DFT results

We ran r2SCAN on S substituting for O in Ra2LaMoO6 in I4/mmm (1 in 18) and found that its density of states within about 0.4 eV of the Fermi level is 0.418 states/eV per atom.